- TlNpCl5 [C2/c]: r2SCAN+rVV10 net spin moment 0.00 μB/atom